[r2SCAN+rVV10] MgSiO₃ glass, reaction Si-O + NH3 → Si-NH2 + H-O of one molecule with one Si-O bond, at one 1.56 Å bond picked for a low transition state and for a low product, with the attacked Si bonded to 4 O, and the leaving O to 1 Si and 1 Mg at an angle of 135° to the bond (remark: barely checked against measurements; a learned potential made the glass; other bonds change too; probably about 0.2 eV too low, to judge by coupled cluster on molecules; the search is unsure in glasses with a metal; the attacked bond doesn't fully break; a higher saddle may lie on the way): E(TS) − E(free molecule) − E(empty glass) = 0.26 eV
[harmonic transition-state theory on RPBE//rev-vdW-DF2] *SiF₂(CH₃)₂ → *SiF(CH₃)₂ + *F over Ru(0001) (remark: DFT didn't follow the whole path): lg(k_rev/s⁻¹) at 300 °C, site-normalised, unit coverages = 9.4, log₁₀ of the surface reaction probability per collision from the gas phase at 300 °C = -17.1
[r2SCAN+rVV10 on rev-vdW-DF2 geometries] bare Au(111), ordered monolayer of the thiol C10H5F17S (R-SH → RS* + ½ H2, R = 1H,1H,2H,2H-perfluorodecyl), 2.29 molecules per nm², 1 per cell (remark: not checked against measurements; without the herringbone reconstruction): surface work function prior to functionalisation = 5.29 eV
[r2SCAN meta-GGA] low quartz (silicon dioxide), complex formed by As incorporated on the Si sublattice and Zr incorporated on the Si sublattice, charge +1 (remark: such values missed their lab check): O 1s BE shift vs. defect-free bulk in the initial-state approximation (single atom 3.0 Å from the defect centre, higher-valued of 2 environments at this distance) = 2.37 eV, O 1s binding energy shift relative to defect-free bulk in the initial-state approximation (single atom 3.1 Å from the defect centre) = 0.47 eV, Si 2p binding energy shift relative to defect-free bulk in the initial-state approximation (single atom 3.4 Å from the defect centre) = 1.28 eV, Si 2p binding energy shift relative to defect-free bulk in the initial-state approximation (single atom 3.6 Å from the defect centre) = 0.50 eV, Si 2p binding energy shift relative to defect-free bulk in the initial-state approximation (single atom 3.9 Å from the defect centre) = 1.17 eV, Si 2p binding energy shift relative to defect-free bulk in the initial-state approximation (single atom 4.1 Å from the defect centre) = 0.43 eV
[BEEF-vdW on rev-vdW-DF2 geometries] bare Cu(111) substrate, ordered monolayer of the thiol C11H22S (R-SH → RS* + ½ H2, R = undec-10-enyl) (remark: this kind of calculation missed its lab check; without the metal adatoms that real thiolates bind): packing density with the lowest energy per molecule among 3.64, 4.55 and 5.21 = 4.55 molecules/nm²
[r2SCAN meta-GGA] amorphous In-Ga-Zn-O (In:Ga:Zn = 3:1:1), 12 O atoms (those within 4 Å of the defect) at an O vacancy (charge 0; the missing O was bonded to 2 In and 1 Zn; nearest metals In at 1.3 Å, In at 2.2 Å, Zn at 2.8 Å, Ga at 3.2 Å and In at 3.5 Å) (remark: not checked against measurements; a learned potential made the glass; includes a lasting rearrangement of the glass): site-averaged initial-state O 1s CLBE shift relative to the same sites without the defect = 0.08 eV
[r2SCAN meta-GGA] amorphous In-Ga-Zn-O (In:Ga:Zn = 1:1:2), O atom (neighbours Zn at 1.98 Å (which has 5 O), Zn at 2.03 Å (3 O), Ga at 2.05 Å (5 O), In at 2.09 Å (4 O); 2.38 Å from the defect) at an O vacancy holding one H (charge 0; as H on metal; the missing O was bonded to 1 In and 2 Zn; nearest metals In at 1.6 Å, Zn at 2.2 Å, Zn at 2.4 Å, Zn at 3.1 Å and Ga at 3.4 Å) (remark: a learned potential made the glass; it may ionize in a larger cell; this form is never the stable one in HSE06): s-projected atomic spin population (PAW sphere) = 0.005 electrons, p contribution to the atom's net spin in its projector augmented-wave (PAW) sphere = 0.080 electrons
[r2SCAN meta-GGA] monoclinic hafnia, Hg incorporated on the Hf sublattice, net spin 1 μB at charge -1 and 0 μB at charge -2 (remark: the host also self-traps holes; such energies were too low in their lab check): vertical transition energy for radiative hole capture, initial charge state -2 = 0.29 eV, vertical absorption energy for exciting a valence band electron to the defect at charge -1 = 1.74 eV